Simulation summary

At the r2SCAN, against HSE06's band edges level, P on S's site in Ag2MgGeS4 (I-4) shows an acceptor ionization energy of 1.34 eV, a classical barrier for nonradiative carrier capture of 1.42 eV and an E_peak of the acceptor emission of 1.12 eV. At the r2SCAN, against HSE06's band edges level, Li on Zn's site in Mg3ZnS4 (Pmn21) shows an acceptor ionization energy of 1.06 eV, a trap depth of the deepest defect level, relative to the nearest band edge of 1.06 eV, a defect-related photoluminescence (PL) peak energy of 2.44 eV and a classical barrier for nonradiative carrier capture of 2.00 eV. At the r2SCAN+rVV10, against HSE06's band edges level, the Sn_Sb defect in I15Sb4Y (P-1, triclinic) shows an acceptor ionization energy of 1.00 eV, a trap depth of the deepest defect level, relative to the nearest band edge of 1.00 eV, a defect-related photoluminescence (PL) peak energy of 1.26 eV and a classical barrier for nonradiative carrier capture of 0.84 eV. At the r2SCAN+rVV10, against HSE06's band edges level, As on Se's site in Be2TeSe (Pna21) shows an acceptor ionization energy of 0.65 eV and a trap depth of the deepest defect level, relative to the nearest band edge of 0.65 eV. According to r2SCAN+rVV10, against HSE06's band edges, the B_C defect in C40Ge3Si37 (Cm, monoclinic) has an acceptor ionization energy of 0.87 eV, a trap depth of the deepest defect level, relative to the nearest band edge of 0.87 eV, an E_peak of the acceptor emission of 1.85 eV and a classical barrier for nonradiative carrier capture of 4.14 eV. According to r2SCAN+rVV10, against HSE06's band edges, the Na_Cd defect in Cd4S5Zn (R3m, rhombohedral) (remark: with a trapped carrier that spread in a larger cell) has an acceptor ionization energy of 0.49 eV and a trap depth of the deepest defect level, relative to the nearest band edge of 0.49 eV. At the r2SCAN, against HSE06's band edges level, Na on Cd's site in PbCd3Si2O9 (P21/c) shows an acceptor ionization energy of 1.19 eV and a trap depth of the deepest defect level, relative to the nearest band edge of 0.98 eV. According to r2SCAN, against HSE06's band edges, the Li_Zn defect in zinc(II) oxide (ZnO) has an acceptor ionization energy of 0.36 eV and a trap depth of the deepest defect level, relative to the nearest band edge of 0.36 eV. At the r2SCAN, against HSE06's band edges level, the Be_Al defect in Al12O24SnSr8 (Pm-3m, cubic) shows an acceptor ionization energy of 0.78 eV and a trap depth of the deepest defect level, relative to the nearest band edge of 0.77 eV. According to r2SCAN+rVV10, against HSE06's band edges, the As_Se defect in wurtzite beryllium selenide has an acceptor ionization energy of 0.98 eV, a trap depth of the deepest defect level, relative to the nearest band edge of 0.98 eV, an E_peak of the acceptor emission of 2.73 eV and a classical barrier for nonradiative carrier capture of 4.84 eV. At the r2SCAN, against HSE06's band edges level, Ca on La's site in La3VO7 (P63) shows an acceptor ionization energy of 1.08 eV and a trap depth of the deepest defect level, relative to the nearest band edge of 1.08 eV. According to r2SCAN+rVV10, against HSE06's band edges, P on Se's site in Be3Se2S (Cmc21) has an acceptor ionization energy of 0.91 eV, a trap depth of the deepest defect level, relative to the nearest band edge of 0.91 eV, a defect-related photoluminescence (PL) peak energy of 2.85 eV and a classical barrier for nonradiative carrier capture of 4.29 eV. At the r2SCAN, against HSE06's band edges level, the H_i defect in Ra3Sn2Te6 (R-3c, rhombohedral) shows an acceptor ionization energy of 1.00 eV and a formation energy of H_i⁺ at the VBM of 0.73 eV. According to r2SCAN, against HSE06's band edges, the Li_Zn defect in Mg2O16PbSnTeZn7 (C222_1, orthorhombic) has an acceptor ionization energy of 1.10 eV and a trap depth of the deepest defect level, relative to the nearest band edge of 1.10 eV. According to r2SCAN+rVV10, against HSE06's band edges, the Be_Al defect in AlBaKTe3 (Pnma, orthorhombic) has an acceptor ionization energy of 0.63 eV and a trap depth of the deepest defect level, relative to the nearest band edge of 0.63 eV. According to r2SCAN+rVV10, against HSE06's band edges, Li on Zn's site in Cu2Zn3Br8 (P-4) has an acceptor ionization energy of 0.95 eV and a trap depth of the deepest defect level, relative to the nearest band edge of 0.95 eV. At the r2SCAN+rVV10, against HSE06's band edges level, the P_S defect in Be3CdS4 (I-42m, tetragonal) shows an acceptor ionization energy of 1.58 eV, a trap depth of the deepest defect level, relative to the nearest band edge of 1.58 eV, an E_peak of the acceptor emission of 2.09 eV and a classical barrier for nonradiative carrier capture of 2.52 eV. According to r2SCAN, against HSE06's band edges, Zn on Ga's site in CsRbInGaO4 (I-4) has an acceptor ionization energy of 1.68 eV and a trap depth of the deepest defect level, relative to the nearest band edge of 1.68 eV. At the a hydrogen-like model (on r2SCAN+rVV10's band mass) level, the H_i defect in SeTeTlY (R3m, rhombohedral) (remark: a hydrogen-like estimate) shows an acceptor ionization energy of 0.01 eV and a trap depth of the deepest defect level, relative to the nearest band edge of 0.01 eV. According to r2SCAN, against HSE06's band edges, interstitial F in MgAl2SiN4 (Pc) has an acceptor ionization energy of 1.61 eV and a trap depth of the deepest defect level, relative to the nearest band edge of 1.61 eV. According to r2SCAN, against HSE06's band edges, the Ca_Tm defect in CuO2Tm (P6_3/mmc, hexagonal) (remark: 4f levels left out) has an acceptor ionization energy of 0.56 eV and a trap depth of the deepest defect level, relative to the nearest band edge of 0.56 eV. According to r2SCAN, against HSE06's band edges, Ge on As's site in CsAsSe2 (C2/c) has an acceptor ionization energy of 1.39 eV and a trap depth of the deepest defect level, relative to the nearest band edge of 1.16 eV. According to r2SCAN, against HSE06's band edges, the Mn_Ge defect in tetragonal germanium oxide has an acceptor ionization energy of 3.20 eV and an energy depth of the deepest Mn-related level of 0.54 eV. According to r2SCAN, against HSE06's band edges, the V_Li defect in CdGaLiMgO4 (Pc, monoclinic) has an acceptor ionization energy of 1.61 eV and a trap depth of the deepest defect level, relative to the nearest band edge of 1.61 eV. At the r2SCAN, against HSE06's band edges level, N on O's site in SnTa2O6 (C2/c) shows an acceptor ionization energy of 0.78 eV and an energy depth of the deepest N-related level of 0.78 eV. According to r2SCAN, against HSE06's band edges, Al on Si's site in Ca2SiS4 (Pnma) has an acceptor ionization energy of 0.95 eV, a trap depth of the deepest defect level, relative to the nearest band edge of 0.95 eV, an E_peak of the acceptor emission of 2.42 eV and a classical barrier for nonradiative carrier capture of 1.65 eV. At the a hydrogen-like model (on r2SCAN's band mass) level, the Li_Be defect in Be2CuInSe4 (I-4, tetragonal) (remark: a hydrogen-like estimate) shows an acceptor ionization energy of 0.09 eV and a trap depth of the deepest defect level, relative to the nearest band edge of 0.09 eV. According to r2SCAN, against HSE06's band edges, the Na_Ca defect in Bi4Br6Ca12I3K3Se3 (Pm-3n, cubic) has an acceptor ionization energy of 0.37 eV, a trap depth of the deepest defect level, relative to the nearest band edge of 0.37 eV, an E_peak of the acceptor emission of 1.44 eV and a classical barrier for nonradiative carrier capture of 1.16 eV. According to a hydrogen-like model (on r2SCAN's band mass), the H_i defect in F2O4TeY4 (R-3m, rhombohedral) (remark: a hydrogen-like estimate) has an acceptor ionization energy of 0.04 eV and a trap depth of the deepest defect level, relative to the nearest band edge of 0.04 eV. At the a hydrogen-like model (on r2SCAN's band mass) level, Ca on La's site in LaIrS3 (Pnma) (remark: a hydrogen-like estimate) shows an acceptor ionization energy of 0.05 eV and a trap depth of the deepest defect level, relative to the nearest band edge of 0.05 eV. At the r2SCAN, against HSE06's band edges level, the Al_Si defect in Ge2N4Si (R-3, rhombohedral) shows an acceptor ionization energy of 0.99 eV, a trap depth of the deepest defect level, relative to the nearest band edge of 0.99 eV, an E_peak of the acceptor emission of 2.80 eV and a classical barrier for nonradiative carrier capture of 2.62 eV. At the r2SCAN, against HSE06's band edges level, the Al_Ti defect in pre-perovskite lead titanium oxide (I4/m, tetragonal) shows an acceptor ionization energy of 0.85 eV and a trap depth of the deepest defect level, relative to the nearest band edge of 0.85 eV.